formula, space group, system, functional, result
Ag2CrCO2F6, No. 2, -, r2SCAN, enthalpy of formation -1.90 eV per atom
TmFeRh2(110) surface, No. 225, -, r2SCAN, surface energy 1.44 J m⁻²
K3BaCl5, Pmm2, -, r2SCAN, enthalpy of formation -2.44 eV per atom
MoCrAl2Ge2, No. 5, -, r2SCAN, maximum local magnetic moment 2.46 Bohr magnetons; magnetization 0.27 T; absolute spin polarisation at the Fermi level 100 %; energy of the lowest non-ferromagnetic order relative to the ferromagnetic state 97 meV per magnetic atom
Ag4MnO3S, No. 1, -, r2SCAN+rVV10, cell volume per atom 14.8 Å³/atom
Nb3V2Te4, No. 12, "double counting: fixed, bands: pbesol, kelvin: 600", PBEsol+DMFT at 600 K with a fixed double counting, "spectral weight on magnetic ions normalised to the total at the poorer edge of the DMFT energy gap, assigned 0 if there is no gap or a broad band sets it 0.00 %"
FeZn, No. 123, -, r2SCAN, maximum local magnetic moment 2.73 Bohr magnetons; magnetization 1.17 T; absolute spin polarisation at the Fermi level 38 %; energy of the lowest non-ferromagnetic order relative to the ferromagnetic state 48.9 meV per magnetic atom
LiZn2InTe4, No. 121, -, HSE06, enthalpy of formation -0.69 eV per atom
Cr2ThO4, No. 88, -, r2SCAN+U, compression modulus 177 GPa
AgNb2Br2F12, No. 2, -, rev-vdW-DF2, mass density 3.85 g/cm3; E_compound − E_competing phases 2 meV atom⁻¹
InMoN2, P-3m1, -, r2SCAN, cell volume per atom 13.1 Å³/atom
Nb6Si, No. 194, -, r2SCAN, cell volume per atom 17.6 Å³/atom
CrRhS3, No. 148, -, r2SCAN+rVV10, magnetic moment per atom 0.00 Bohr magnetons per atom
La4NiGa3, No. 25, -, r2SCAN, enthalpy of formation -0.56 eV per atom
Co5SiB2, No. 140, "double counting: fixed, bands: r2scan, kelvin: 600", "r2SCAN+DMFT at 600 K with a fixed double counting, paramagnetic", DMFT bandgap E_g in the PM phase 0.0 eV; largest long-lived local moment along one axis in paramagnetic DMFT 0.33 Bohr magnetons; maximum DMFT instantaneous local moment √⟨m_z²⟩ 1.42 Bohr magnetons
Fe7Co3Al10, No. 10, -, r2SCAN, enthalpy of formation -0.30 eV per atom